Li2Ba2ThS5 (C2/m)
functional: SevenNet-l3i5 (machine-learned potential)
volume: 25.6 Å³/atom

Ni₃AlAg₂Cu₉ intermetallic (Cm, #8)
functional: GGA-PBEsol
volume: 12.1 Å³/atom

ZrRhCuIn (F-43m)
functional: r²SCAN
volume: 16.8 Å³/atom

copper manganese bismuth selenide CuMnBiSe₃ (P2₁/m, #11)
functional: GGA-PBEsol
remark: not the ground state
volume: 21.2 Å³/atom